First-principles data

Within HISS, near-interfacial O_i defect in an a-ZrO<sub>2</sub>/a-Al<sub>2</sub>O<sub>3</sub> stack (site in a-Al<sub>2</sub>O<sub>3</sub> at 5.1 Å from interface no. 2, bound to 2 O in the +2 state and to 3 Al in the -2 state) (remark: one site in one model; shallow levels aren't counted; the defect moves or rebonds away from this site; its depth differs with its charge) is found to have a stable charge state at the a-ZrO<sub>2</sub> VBM of 2 e and a stable charge state with the Fermi level at the conduction band minimum of a-ZrO<sub>2</sub> of -2 e.